Calculated properties

Crystal  System  Functional  Remark  Energy relative to the bulk rutile (P42/mnm) phase and free NH3 and H2O at 0 K [meV per cation]  ΔE_bulk of the parent crystal vs. rutile (P42/mnm) [meV per cation]
a free-standing (100) film of 6 cation layers cut from brookite (Pbca) TiO2  indexed on a 9.2 × 5.4 × 5.1 Å cell, with 1 × (O replaced by NH) on each face per 28 Å² cell  one-shot HSE06 on r²SCAN+rVV10 orbitals and geometries  not checked against measurements; these methods wrongly put other TiO2 phases below rutile  426.0  -42.7